Simulation summary

Within ωB97X-D3(BJ), the gas-phase RhCl(CO) + NH₃ → RhH(NH₂)Cl(CO) oxidative addition transition state (triplet path) is found to have a r(N–H) for the bond being broken of 1.57 Å, a N-H Mayer bond order (breaking bond) of 0.38, a d(Rh–N) of the forming bond of 2.02 Å, a Mayer bond index for the forming Rh-N bond of 0.59, a d(Rh–H) of the forming bond of 1.63 Å and a Mayer bond index for the forming Rh-H bond of 0.58.
Within ωB97X-D3(BJ), the gas-phase oxidative addition Ir(EtCp) + NH3 → IrH(EtCp)(NH2) is found to have a r(N···H) in the product (cleaved bond) of 2.34 Å, a residual N···H Mayer bond order in the product after cleavage of that bond of 0.00, a length of the newly formed Ir–N bond in the product of 1.90 Å, a Mayer bond order (MBO) of the newly formed Ir–N bond in the product of 1.21, a length of the newly formed Ir–H bond in the product of 1.60 Å and a Mayer bond order (MBO) of the newly formed Ir–H bond in the product of 0.94.